{"formula": "a-InGaZnO4", "case": "O atom (bonded to 1 In and 3 Zn at 2.00 to 2.23 Å), defect-free, melt-quenched sample 6", "xc": "r2SCAN meta-GGA", "remark": "such values missed their lab check; a learned potential made the glass", "¹⁷O quadrupolar coupling constant C_Q [MHz]": 2.99, "electric field gradient asymmetry parameter": 0.07}